{"formula": "Sr2PtPd3", "sg": "R-3m", "case": "neutral Pt vacancy, 24-atom cell", "xc": "r2SCAN+D3(BJ)-ATM", "electronic density of states near the Fermi level (within about 0.4 eV) [states/eV per atom]": 0.390}
{"formula": "Ti6ZnBi", "sg": "P-6m2", "xc": "HISS", "electronic density of states near the Fermi level (within about 0.4 eV) [states/eV per atom]": 0.653}
{"formula": "Ti4CoPt3Si4", "sg": "Pm", "xc": "DFT-LDA", "electronic density of states near the Fermi level (within about 0.4 eV) [states/eV per atom]": 0.593}
{"formula": "tetragonal VNi2Si3", "sg": "No. 115", "case": "Bi_Si (site 1 of 3), 16.7% Bi", "xc": "r²SCAN", "electronic density of states near the Fermi level (within about 0.4 eV) [states/eV per atom]": 0.519, "spin polarization P close to the Fermi level [%]": 39.18, "total magnetic moment per cell [μB]": 3.097, "largest local magnetic moment (spin contribution) [μB]": 1.510}
{"formula": "monoclinic YCuAl2", "sg": "No. 12", "case": "neutral Vac_Cu (site 2 of 2), 36-atom cell", "xc": "SOGGA", "electronic density of states near the Fermi level (within about 0.4 eV) [states/eV per atom]": 0.560}
{"formula": "monoclinic Sc5ZrSb6", "sg": "No. 12", "xc": "GGA-PBEsol", "electronic density of states near the Fermi level (within about 0.4 eV) [states/eV per atom]": 0.310}
{"formula": "tetragonal ZrFe4P2", "sg": "No. 136", "case": "O_P, 1 in 8", "xc": "GGA-PBEsol", "electronic density of states near the Fermi level (within about 0.4 eV) [states/eV per atom]": 1.017, "spin polarization P close to the Fermi level [%]": 2.60, "total magnetic moment per cell [μB]": 4.817, "largest local magnetic moment (spin contribution) [μB]": 1.001}
{"formula": "WPt6Ag", "sg": "P4/mmm", "case": "neutral Pt vacancy (next to 8 Pt and 4 W), 32-atom cell", "xc": "GGA-PBEsol", "electronic density of states near the Fermi level (within about 0.4 eV) [states/eV per atom]": 0.700}
{"formula": "monoclinic Ca3Ag2Al9", "sg": "No. 12", "case": "Hg_Al (8-fold site), 1 in 18", "xc": "r2SCAN+SOC", "electronic density of states near the Fermi level (within about 0.4 eV) [states/eV per atom]": 0.246}
{"formula": "monoclinic FeIr6Ga5", "sg": "No. 12", "case": "Al_Ga (site 3 of 3), 1 in 10", "xc": "r²SCAN", "electronic density of states near the Fermi level (within about 0.4 eV) [states/eV per atom]": 0.459, "spin polarization P close to the Fermi level [%]": -20.57, "total magnetic moment per cell [μB]": 8.88, "largest local magnetic moment (spin contribution) [μB]": 3.393}
{"formula": "trigonal HfMo3Se2Te6", "sg": "No. 156", "case": "Cl_Te (site 5 of 6), 1 in 24", "xc": "rev-vdW-DF2", "electronic density of states near the Fermi level (within about 0.4 eV) [states/eV per atom]": 0.370}
{"formula": "cubic perovskite strontium ferrate(IV)", "case": "Ge_Fe, 12.5% Ge", "xc": "HSE", "electronic density of states near the Fermi level (within about 0.4 eV) [states/eV per atom]": 0.091, "spin polarization P close to the Fermi level [%]": 77.42, "total magnetic moment per cell [μB]": 28, "largest local magnetic moment (spin contribution) [μB]": 3.854}
{"formula": "orthorhombic In2BiSe4", "sg": "No. 74", "case": "Sb_Se (next to 1 Bi and 3 In), 1 in 16", "xc": "TM", "electronic density of states near the Fermi level (within about 0.4 eV) [states/eV per atom]": 0.221}
{"formula": "orthorhombic Fe5Co3B4", "sg": "No. 38", "xc": "GGA-PBEsol", "electronic density of states near the Fermi level (within about 0.4 eV) [states/eV per atom]": 0.850, "spin polarization P close to the Fermi level [%]": -20.65, "largest local magnetic moment (spin contribution) [μB]": 1.844}
{"formula": "hexagonal Ir3Co11", "sg": "No. 187", "xc": "HISS", "remark": "doubtful: the cell isn't fully relaxed", "electronic density of states near the Fermi level (within about 0.4 eV) [states/eV per atom]": 0.301, "spin polarization P close to the Fermi level [%]": -20.13, "largest local magnetic moment (spin contribution) [μB]": 2.471}
{"formula": "hexagonal Zr3CuAl3Ge2", "sg": "No. 189", "xc": "DFT-LDA", "electronic density of states near the Fermi level (within about 0.4 eV) [states/eV per atom]": 0.382}
{"formula": "trigonal Hf6CN", "sg": "No. 163", "xc": "optB88-vdW", "electronic density of states near the Fermi level (within about 0.4 eV) [states/eV per atom]": 0.708}
{"formula": "tetragonal Ag5Al", "sg": "No. 123", "xc": "rVV10", "electronic density of states near the Fermi level (within about 0.4 eV) [states/eV per atom]": 0.283}
{"formula": "rhombohedral barium hexafluoridorhodate(IV) (BaRhF6)", "sg": "No. 166", "case": "S_F, 1 in 18", "xc": "GGA-PBEsol", "electronic density of states near the Fermi level (within about 0.4 eV) [states/eV per atom]": 0.527, "spin polarization P close to the Fermi level [%]": -28.43, "total magnetic moment per cell [μB]": 1.994, "largest local magnetic moment (spin contribution) [μB]": 0.508}
{"formula": "rhombohedral Y4SeS2", "sg": "No. 166", "case": "Cl_S, 1 in 8", "xc": "r2SCAN+SOC", "electronic density of states near the Fermi level (within about 0.4 eV) [states/eV per atom]": 0.557}
{"formula": "trigonal V5Mo", "sg": "No. 164", "case": "neutral vanadium-on-Mo antisite, 36-atom cell", "xc": "MS1", "electronic density of states near the Fermi level (within about 0.4 eV) [states/eV per atom]": 1.446}
{"formula": "orthorhombic RuPdGaAl", "sg": "No. 47", "case": "Hg_Ga, 1 in 8", "xc": "HSE12", "electronic density of states near the Fermi level (within about 0.4 eV) [states/eV per atom]": 0.141}
{"formula": "tetragonal Mo4Cr5", "sg": "No. 139", "case": "neutral Vac_Mo, 27-atom cell", "xc": "SCAN", "electronic density of states near the Fermi level (within about 0.4 eV) [states/eV per atom]": 0.750}
{"formula": "rhombohedral Ag2TcI6", "sg": "No. 148", "case": "Sb_Tc, 1 in 4", "xc": "GGA-PBEsol", "electronic density of states near the Fermi level (within about 0.4 eV) [states/eV per atom]": 0.806}